Task: estimate the a hydrogen-like model (on r2SCAN+rVV10's band mass) result for substitutional C on the Sb site (CSb) in CuAu-ordered In0.5Ga0.5Sb (remark: a hydrogen-like estimate).
Answer: depth of the deepest carbon defect level 0.02 eV and C acceptor level above the valence band maximum 0.02 eV

Task: estimate the r2SCAN+rVV10, against HSE06's band edges result for substitutional C on the As site (CAs) in Ca3BiAs in Pmmn.
Answer: depth of the deepest carbon defect level 0.32 eV and C acceptor level above the valence band maximum 0.32 eV

Task: estimate the r2SCAN+rVV10, against HSE06's band edges result for substitutional C on the As site (CAs) in Ba3AlAs3 in Cmce.
Answer: depth of the deepest carbon defect level 0.48 eV, defect donor level below the conduction band edge 1.10 eV and C acceptor level above the valence band maximum 0.48 eV